rev-vdW-DF2 run on CHC(O)NC* → CNCO* + CH* on Ru(10-15) (remark: this method missed its lab check) finished: activation barrier from the adsorbed reactant = 0.69 eV
rev-vdW-DF2 run on the reaction Mo(OH)Cl3* → MoOCl3* + H* on Mo(110) (remark: this method missed its lab check) finished: activation barrier from the adsorbed reactant = 0.86 eV